Computed values

RuSi (space group Pm-3m), Sn migration by the vacancy mechanism, on Si's site, paired with a vacancy of Si by r²SCAN => net Bader charge of the Sn atom in the transition state 0.85 e, transition-state tin magnetic moment 0 μB, relaxation volume ΔV_rel at the transition state 9.3 Å3, shortest Sn-Ru interatomic distance at the saddle point 2.39 Å